Simulation summary

Within DFT (PBEsol), Nb5Mo (space group P-3m1) (remark: without LO-TO splitting) is found to have a highest-frequency Γ mode without LO–TO splitting of 235 cm-1.

Within DFT (PBEsol), orthorhombic BeCu2SiS4 (space group Ama2) is found to have an atomic volume of 16.4 Å^3/atom.

Ag2HgGeSe4 (space group Pmn21) (+1% biaxial strain in the (001) plane) was studied in r2SCAN meta-GGA, where its E(ε) − E(0) equals 1.095 meV per atom and its average in-plane stress (tensile positive) equals 0.720 GPa.

Within PET-OMat-S+D3(BJ) (machine-learned potential), HfSnPtSe6 (space group R3) (remark: doubtful: it relaxed to a cell whose proportions differ from the given one's by over 8%) is found to have a lowest ω_opt(Γ) (< 0 if imaginary) of 33.53 cm-1.

Cu2CdZrTe4 (space group Aem2) was studied in DFT (PBEsol), where its computed band gap equals 0.00 eV.

In the lab, CdSc2S4 (spinel, Fd-3m) shows an optical gap of 2.3 eV (optical absorption). rhombohedral CdSc2S4 (space group R-3m) was studied in SCAN0, where its computed band gap equals 3.93 eV.

Within r2SCAN meta-GGA, hexagonal Ti3Ru2In3 (space group P-62m) is found to have an average DOS within approximately ±0.2 eV of the Fermi level of 0.751 states/eV per atom.

Within HSE03, tetragonal Ba5SrLa2In8 (space group I4/mmm) (+2% biaxial strain in the (100) plane) is found to have a computed band gap of 0.00 eV.